## Y10AuP5S4 [#123], (111) surface plane
r2SCAN results
surface energy σ: 0.83 J m⁻²

## ThSi2 [#141], (105) surface plane
r2SCAN results
surface energy σ: 0.94 J m⁻²

## MgAl2Te4 [I-4], (101) surface
r2SCAN+rVV10 results
surface energy σ: 0.58 J m⁻²

## Li2Ga [Cmcm], (310) surface
r2SCAN results
surface energy σ: 0.72 J m⁻²

## Nb2ReO3 [P4/mmm], (210) surface
r2SCAN results
surface energy σ: 1.58 J m⁻²

## KPt2O3 [#166], (0001) surface plane
r2SCAN+rVV10 results
surface energy σ: 0.48 J m⁻²

## HfN [P63/mmc], (10-12) surface
r2SCAN results
surface energy σ: 2.07 J m⁻²

## CsCd2InTe4 [#152], (10-12) surface plane
r2SCAN results
surface energy σ: 0.23 J m⁻²

## BaScSb2 [#14], (102) surface plane
r2SCAN+rVV10 results
surface energy σ: 0.62 J m⁻²

## BiScGaO4 [#166], (01-15) surface plane
r2SCAN results
surface energy σ: 0.58 J m⁻²

## Zn2Al2SnAs4Se [#119], (116) surface plane
r2SCAN results
surface energy σ: 0.67 J m⁻²

## Ba2SbBr [#227], (311) surface plane
r2SCAN+rVV10 results
remark: may be polar
surface energy σ: 0.55 J m⁻²

## PtInGa [#216], (111) surface plane
r2SCAN results
surface energy σ: 0.87 J m⁻²

## Hf2Nb9Tc [#25], (113) surface plane
r2SCAN results
surface energy σ: 2.21 J m⁻²

## GeAs2Te4 [#8], (20-3) surface plane
r2SCAN+rVV10 results
remark: may be polar
surface energy σ: 0.37 J m⁻²

## IrTe3 [P21/c], (102) surface
r2SCAN+rVV10 results
surface energy σ: 0.61 J m⁻²